DFT results

- C₁₄H₁₉N (P1̄): r2SCAN+rVV10 ΔE_f -0.09 eV/atom
- MgPd₄ (I4/m): r2SCAN ΔE_f -0.39 eV/atom
- TiRuPtAl (I4̄m2): r2SCAN ΔE_f -0.98 eV/atom
- CeS2I2 (C2/m): r2SCAN+rVV10 ΔE_f -1.28 eV/atom
- C₁₅H₁₈Cl₂S₂ (C2/c): r2SCAN+rVV10 ΔE_f -0.10 eV/atom
- Li₈CoO₅F (P1): r2SCAN+U ΔE_f -2.04 eV/atom
- Ba4ScWReO12 (R3m): r2SCAN ΔE_f -2.95 eV/atom
- Y₄Rh₃Pd (P4/mmm): r2SCAN ΔE_f -0.88 eV/atom
- YZr₂Ga₉ (P4/mmm): r2SCAN ΔE_f -0.50 eV/atom
- Na₂RaP₂ (I4/mmm): r2SCAN+rVV10 ΔE_f -0.73 eV/atom
- C₁₆H₁₅BrN₂O₂ (P2₁): r2SCAN+rVV10 ΔE_f -0.07 eV/atom
- La6RuPdPt2 (R3): r2SCAN ΔE_f -0.73 eV/atom
- Na₃Ce₂USe₆ (C2/m): r2SCAN+rVV10 ΔE_f -1.82 eV/atom
- MgRhIrSn (F4̄3m): r2SCAN ΔE_f -0.53 eV/atom
- C₁₆H₁₉CrS₂ (P1̄): r2SCAN+rVV10 ΔE_f -0.11 eV/atom
- Fe₄Ni₁₅Ru (P4/mmm): r2SCAN ΔE_f -0.08 eV/atom
- La₂Au₅Sn₃ (C2/c): r2SCAN ΔE_f -0.65 eV/atom
- Rb6Cl5F (C2/m): r2SCAN+rVV10 ΔE_f -2.36 eV/atom
- Sr₅Si₂As₆ (Pbam): r2SCAN+rVV10 ΔE_f -1.06 eV/atom
- ScNi₂In₂ (P3̄m1): r2SCAN ΔE_f -0.41 eV/atom
- Ag₂CuMnF₈ (C2): r2SCAN+U ΔE_f -1.91 eV/atom
- K3Tl2PtO6 (C2/m): r2SCAN ΔE_f -1.10 eV/atom
- Sn₆As₂Te₃S (C2/m): r2SCAN+rVV10 ΔE_f -0.20 eV/atom
- Ni₂₁SnB₂₀ (Pm3̄m): r2SCAN ΔE_f -0.23 eV/atom
- YScIn2 (Pmmm): r2SCAN ΔE_f -0.57 eV/atom
- RbBaPSe₄ (P2₁/m): r2SCAN+rVV10 ΔE_f -1.23 eV/atom
- TlH2Br3 (C2/c): r2SCAN+rVV10 ΔE_f -0.48 eV/atom
- SrNi₄Sb₁₂ (Im3̄): r2SCAN ΔE_f -0.23 eV/atom
- Ba2LuUO6 (Fm-3m): r2SCAN+U ΔE_f -3.60 eV/atom
- eta-Zr₄Cu₂O: r2SCAN ΔE_f -0.98 eV/atom
- AgZn2F6 (P42/mnm): r2SCAN ΔE_f -2.13 eV/atom
- Ca₂Pt₄AlGe₃ (P4̄m2): r2SCAN ΔE_f -0.92 eV/atom